tetragonal GaAlSb$_2$ (P-4m2, #115), substitutional K on the Ga site, atomically ordered alloy | r2SCAN+rVV10 with HSE06 band edges (remark: such peaks were too low in GaN) | emission peak if radiative (electron capture at charge -1) 0.42 eV
sinoite (disilicon dinitride oxide), substitutional Mn on the Si site, charge -2, spin 5/2, about C1 symmetry, nucleus: Si with 1 O at 1.64 Å and 3 N at 1.64 to 1.75 Å, 3.21 Å from the atom with the most spin | DD-PBE0 on HSE06 geometries | net spin on the atom (in its Voronoi cell) 0.011 electrons
alpha-quartz GeO2 (P3121), interstitial Cu, in the lowest form on its migration path | HSE06 (remark: a rival form or path lies close; not checked against measurements) | relaxation volume (charge +2, Fermi level at the valence band top) 3.5 Å³ | relaxation volume (charge +2, Fermi level at the conduction band bottom) 21.4 Å³
wurtzite aluminum nitride (P6$_3$mc, #186), complex of substitutional Ga on the Al site and substitutional Hf on the Al site, charge -1, atom: Hf with 4 N at 2.02 to 2.19 Å, part of the defect | HSE06 ΔSCF on r2SCAN geometries (remark: such values missed their lab check, which had only other elements; the frozen core may make Hf's shifts 10 to 20% too large) | core-level Hf 4f binding-energy shift (relative to Hf on Al's site at charge +1) -1.88 eV
amorphous In-Ga-Zn oxide (In:Ga:Zn = 1:4:1), Ga atom (with a share of the trapped electrons; neighbours O at 1.91, 1.98 and 2.02 Å; nearest metal Ga at 2.65 Å; 1.55 Å from the defect) at an O vacancy holding one H (charge -1; as H on metal; the missing O was bonded to 2 Ga and 1 Zn; nearest metals Ga at 1.5 Å, Ga at 1.5 Å, Zn at 2.1 Å, Zn at 3.5 Å and Zn at 3.6 Å) | r2SCAN (remark: such values missed their lab check; a learned potential made the glass; metals trap two of the electrons, and in HSE06 such forms are almost never as stable as charge +1) | quadrupole coupling C_Q of ⁷¹Ga -28.0 MHz | field-gradient asymmetry η 0.22
alpha-alumina (R-3c, #167), complex of substitutional Ca on the Al site and substitutional Zr on the Al site, charge +2, spin 1, about C1 symmetry, nucleus: Al with 6 O at 1.79 to 2.16 Å, 2.16 Å from the atom with the most spin | r2SCAN on HSE06 geometries | quadrupole coupling eQVzz/h of ²⁷Al -7.01 MHz | net spin on the atom (in its Voronoi cell) -0.005 electrons
amorphous indium gallium zinc oxide with an atomic ratio of In:Ga:Zn = 2:1:2, O atom (bonded to 2 In and 1 Zn; to 3 In and 1 Zn without the defect; 2.66 Å from the defect) at an O vacancy (charge +2; the missing O was bonded to 1 In, 1 Ga and 2 Zn; nearest metals Ga at 2.1 Å, Zn at 2.4 Å, In at 2.6 Å, Zn at 2.8 Å and In at 3.1 Å) | r2SCAN (remark: such values missed their lab check; a learned potential made the glass; includes a lasting rearrangement of the glass) | quadrupole coupling C_Q of ¹⁷O 4.20 MHz | field-gradient asymmetry η 0.59
amorphous-phase GeSe$_2$, one HCl molecule, min.-energy site, 1 cell, d(center–nearest atom) = 3.3 Å in pristine glass, min. contact d(H···Se) = 2.26 Å | PBE0-D3(BJ) on r2SCAN+rVV10 geometries (remark: not checked against measurements; a learned potential made the glass) | solution energy (from the free gas, negative if bound) -0.49 eV
H-decorated V_N near the interface between SiO$_2$ and the polar GaN surfaces, d = 3.9 Å into GaN, interface 1: Ga-polar GaN(0001)/SiO$_2$ | TASK (remark: one site in one model; shallow levels aren't counted; the passivant doesn't stay bonded at the defect) | stable charge with the Fermi level at the VBM of GaN 2 e | stable charge with the Fermi level at the CBM of GaN 0.00 e
reactant complex of the gas-phase protolysis Pt(MeCp)(CH3)(OH)2 + H2O → Pt(MeCp)(OH)3 + CH4, total electron spin 0 | PBE0-D3(BJ)//ωB97X-D3(BJ) (remark: not checked against measurements) | enthalpy at 298 K relative to the separated reactants -46.0 kJ/mol
titanium at the Σ3 (112)[1-10] symmetric tilt grain boundary in fcc iridium, substitutional at the most open Ir site, one solute per 0.72 nm² | r2SCAN (remark: this method missed its lab check) | segregation energy from a substitutional site in bulk Ir (negative if bound) 0.30 eV
amorphous indium gallium zinc oxide with an atomic ratio of In:Ga:Zn = 2:1:1, O atom (of a hydroxyl; neighbours In at 2.12 Å (which has 6 O), In at 2.12 Å (6 O); H at 0.966 Å; 0.97 Å from the defect) at interstitial H (charge +1; as a hydroxyl; nearest metals In at 2.5 Å, In at 2.5 Å, Ga at 2.5 Å, Ga at 2.5 Å and In at 2.9 Å) | LAK with a full core hole on r2SCAN geometries (remark: such values missed their lab check; a learned potential made the glass) | shift of the onset of the O K-edge absorption (relative to the same atom without the defect) 1.85 eV | shift of the centroid of the O K-edge absorption (relative to the same atom without the defect) 0.57 eV
germanium vacancy (V_Ge) in the vicinity of the Ge(001)-HfO$_2$ interface, 0.5 Å into the Ge from interface 1, the upper (001) face of Ge against HfO2, at a site bonded to 2 Ge + 2 O, Fermi level at the VBM of Ge, against Ge | HISS (remark: one site in one model; includes a wider rearrangement of the stack; not checked against measurements) | formation energy (charge 0) 0.20 eV | formation energy (charge -1) 1.09 eV
gallium zinc oxide (amorphous, 1 Ga per 5 Zn), Zn atom (bonded to 4 O; 2.45 Å from the defect) at interstitial H (charge +1; as a hydroxyl; nearest metals Zn at 2.4 Å, Zn at 2.4 Å, Zn at 2.5 Å, Zn at 2.5 Å and Zn at 2.7 Å) | r2SCAN (remark: not checked against measurements; a learned potential made the glass; without the cell's charged background, about 0.2 eV higher per unit of positive charge; with the core hole its sign may differ) | initial-state Zn 1s binding-energy shift (relative to its element's mean in the defect-free film) -0.18 eV | initial-state Zn 1s binding-energy shift (relative to the same atom without the defect) 0.17 eV
NiAl3 (Pnma), cementite-type structure, axes c < a < b, in tension along [100], other stresses relaxed | r2SCAN | transverse strain (along [010], at 1% tensile strain) -0.3 % | transverse strain (along [010], at 2.5% tensile strain) -0.6 % | transverse strain (along [010], at 5% tensile strain) -1.1 % | transverse strain (along [010], at 7.5% tensile strain) -1.5 % | transverse strain (along [010], at 10% tensile strain) -1.9 % | transverse strain (along [010], at 12.5% tensile strain) -2.3 %
(11-22)[1-100] symmetric tilt grain boundary in hcp Ru, pulled along its normal at 0 K with the lateral lattice held, 44-site bicrystal 4.7 Å across at its narrowest with boundaries 13 Å apart, 450 eV cutoff, strain counted from the clean bicrystal's length | r2SCAN (remark: not fully relaxed) | radius of the largest void, to the nearest nucleus (at 21% strain) 2.5 Å | largest lateral slip between neighbouring atoms (at 21% strain) 1.9 Å